Calculated properties

Task: estimate the DFT (r2SCAN) result for HgCdSeTe (P3m1) (-1.2% [1-100] uniaxial strain).
Answer: lattice parameter a 4.471 Å, unit cell dimension c 14.77 Å, ρ 6.685 g/cm³, avg. NN distance rNN 2.732 Å, minimum first-shell coordination distance d_min of Cd 2.698 Å and distance from cadmium to the furthest atom in its first coordination sphere 2.856 Å

Task: estimate the DFT (r2SCAN) result for HfCrRuAl (F-43m) (biaxially strained by +2.4% in the (111) plane).
Answer: lattice parameter a 6.356 Å, ρ 9.284 g/cm³, avg. NN distance rNN 2.678 Å, minimum first-shell coordination distance d_min of Ru 2.665 Å, distance from ruthenium to the furthest atom in its first coordination sphere 2.780 Å and ε⊥ (normal to the (111) plane) -1.139 %